DFT results

Within r2SCAN meta-GGA, the (100) cubic PbLa₃I₃ surface [I4₁32] is found to have a r2SCAN E_ads(H₂, molecular) of -0.22 eV.